Calculated properties

| Formula | System | Method | Remark | Result |
|---|---|---|---|---|
| reaction (CH3)2NNH2* → N(CH3)2* + NH2* on Ru(0001) precovered with 3.1 Me-amd per nm² | 1.59 nm² cell, Me-amd: N,N'-dimethylacetamidinate | harmonic transition-state theory on r²SCAN+rVV10//rev-vdW-DF2 | the same calculation in rev-vdW-DF2 missed its lab check on clean surfaces' barriers; the barrier may be too high, as the path starts above the reactants' lowest state; may be too fast, as any rise to the separated fragments isn't counted | log10 of the forward rate constant in s⁻¹ (200 °C) 1.2; log10 of the forward rate constant in s⁻¹ (300 °C) 3.2; log10 of the forward rate constant in s⁻¹ (400 °C) 4.5; log10 of the reaction probability per collision from the gas (300 °C, if the layer doesn't block it) -9.5 |
| reaction CoCp(CO)2* → CoCp(CO)* + CO* on Co/Si-terminated CoSi(100) precovered with 20.5 Co per nm² | slab cell with a surface area of 1.56 nm² | harmonic transition-state theory on optB88-vdW//rev-vdW-DF2 | the same calculation in rev-vdW-DF2 missed its lab check on clean surfaces' barriers; a pose with a barely broken bond is lower; an adsorbate's ring lies on the surface, and has nearly left its metal; an adsorbed state may be short-lived; it may split as it lands; no saddle was found on the path; may be too fast, as any rise to the separated fragments isn't counted | log10 of the forward rate constant in s⁻¹ (200 °C) 12.6; log10 of the forward rate constant in s⁻¹ (300 °C) 12.7; log10 of the forward rate constant in s⁻¹ (400 °C) 12.8 |
| CH3CH2I* → C2H5* + I* on EtCp-precovered Rh(111) (1.9 EtCp/nm²) | slab cell with a surface area of 1.57 nm² | harmonic transition-state theory on rev-vdW-DF2 | this method missed its lab check on clean surfaces' barriers | log10 of the forward rate constant in s⁻¹ (200 °C) 9.9; log10 of the forward rate constant in s⁻¹ (300 °C) 10.5; log10 of the forward rate constant in s⁻¹ (400 °C) 10.9; log10 of the backward rate constant in s⁻¹ (300 °C, per site at unit coverages) 0.1 |
| the reaction Ir(cyclo[CCHCHCHCH])(CO)2* → Ir(CO)2* + cyclo[CCHCHCHCH]* on Ir(211) | - | harmonic transition-state theory on RPBE//rev-vdW-DF2 | an adsorbate's ring lies on the surface, and has nearly left its metal; no saddle, and the path may rise further | log10 of the forward rate constant in s⁻¹ (200 °C) 8.4; log10 of the forward rate constant in s⁻¹ (300 °C) 9.1; log10 of the forward rate constant in s⁻¹ (400 °C) 9.6 |
| reaction Mo(N(CH3)2)4* → Mo(CH3NCH2)(N(CH3)2)3* + H* on Si-terminated tetragonal MoSi2(112) | - | harmonic transition-state theory on r²SCAN+rVV10//rev-vdW-DF2 | the same calculation in rev-vdW-DF2 missed its lab check on barriers | log10 of the forward rate constant in s⁻¹ (200 °C) 1.7; log10 of the backward rate constant in s⁻¹ (300 °C, per site at unit coverages) -0.7; log10 of the reaction probability per collision from the gas (300 °C) 0.0 |
| the reaction AlCpCl* → AlCl* + (Cp)* on Al/Cu-terminated η2-CuAl(001) (axes b < c < a) | - | harmonic transition-state theory on RPBE//rev-vdW-DF2 | - | log10 of the forward rate constant in s⁻¹ (200 °C) 5.7; log10 of the forward rate constant in s⁻¹ (300 °C) 6.7; log10 of the forward rate constant in s⁻¹ (400 °C) 7.5; log10 of the backward rate constant in s⁻¹ (300 °C, per site at unit coverages) 7.8 |
| the reaction ScCp3* → Sc(cyclo[CCHCHCHCH])Cp2* + H* on Al/Sc-terminated Al3Sc(111) precovered with 10.3 Sc per nm² | 2.03 nm² cell | harmonic transition-state theory on optB88-vdW//rev-vdW-DF2 | the same calculation in rev-vdW-DF2 missed its lab check on clean surfaces' barriers; an adsorbed state may be short-lived; it may split as it lands; the barrier may be far too high, as the top wasn't joined to the reactant; no saddle, as the path falls straight to the products; may be too fast, as any rise to the separated fragments isn't counted; further bonds break past the saddle | log10 of the forward rate constant in s⁻¹ (200 °C) 9.9; log10 of the forward rate constant in s⁻¹ (300 °C) 10.7; log10 of the forward rate constant in s⁻¹ (400 °C) 11.2 |
| reaction SiH3Cl* → SiH3* + Cl* on Si-terminated PtSi(011) (axes b < a < c) precovered with 6.3 Cl per nm² | slab cell with a surface area of 1.58 nm² | harmonic transition-state theory on rev-vdW-DF2 | this method missed its lab check on clean surfaces' barriers; the surface itself rearranges | log10 of the forward rate constant in s⁻¹ (200 °C) -8.4; log10 of the forward rate constant in s⁻¹ (300 °C) -5.0; log10 of the forward rate constant in s⁻¹ (400 °C) -2.5; log10 of the reaction probability per collision from the gas (300 °C, if the layer doesn't block it) -18.6 |
| the reaction Co(tmeda)Cl2* → Co(CH3N(CH3)CH2CHN(CH3)CH3)Cl2* + H* on Si-terminated CoSi2(111) precovered with 8.1 Cl per nm² | 1.49 nm² cell, tmeda: tetramethylethylenediamine | harmonic transition-state theory on rev-vdW-DF2 | this method missed its lab check on clean surfaces' barriers; the surface itself rearranges; the barrier may be far too high, as the path may not begin at the reactant's lowest pose; may be too fast, as any rise to the separated fragments isn't counted | log10 of the forward rate constant in s⁻¹ (200 °C) -10.8; log10 of the forward rate constant in s⁻¹ (300 °C) -6.7; log10 of the forward rate constant in s⁻¹ (400 °C) -3.8 |
| the reaction NH* + O* → OH* + N* on Al-terminated NiAl(100) | - | harmonic transition-state theory on r²SCAN+rVV10//rev-vdW-DF2 | the same calculation in rev-vdW-DF2 missed its lab check on barriers | log10 of the forward rate constant in s⁻¹ (200 °C, per site at unit coverages) 1.0; log10 of the forward rate constant in s⁻¹ (300 °C, per site at unit coverages) 3.0; log10 of the forward rate constant in s⁻¹ (400 °C, per site at unit coverages) 4.4; log10 of the backward rate constant in s⁻¹ (300 °C, per site at unit coverages) 2.7 |
| reaction TiCpCl3* + SiCl3* → TiCpCl2* + SiCl4* on Si/Ti-terminated C54-TiSi2(131) (axes a < b < c) | - | harmonic transition-state theory on optB88-vdW//rev-vdW-DF2 | the same calculation in rev-vdW-DF2 missed its lab check on barriers; only an estimate, as no saddle converged | log10 of the forward rate constant in s⁻¹ (200 °C, per site at unit coverages) 2.3; log10 of the forward rate constant in s⁻¹ (300 °C, per site at unit coverages) 4.3; log10 of the forward rate constant in s⁻¹ (400 °C, per site at unit coverages) 5.6; log10 of the backward rate constant in s⁻¹ (300 °C, per site at unit coverages) 13.1 |
| NiCl2* + Si* → NiCl* + SiCl* on Si-terminated NiSi2(111) with a Si precoverage of 15.6 per nm² | slab cell with a surface area of 1.15 nm² | harmonic transition-state theory on optB88-vdW//rev-vdW-DF2 | the same calculation in rev-vdW-DF2 missed its lab check on clean surfaces' barriers; an adsorbed state may be short-lived; it may split as it lands; the surface itself rearranges; a lower path, on which other bonds change too, may exist; the path may rise further; only an estimate, as no saddle converged | log10 of the forward rate constant in s⁻¹ (200 °C, per site at unit coverages) 5.8; log10 of the forward rate constant in s⁻¹ (300 °C, per site at unit coverages) 7.0; log10 of the forward rate constant in s⁻¹ (400 °C, per site at unit coverages) 7.8 |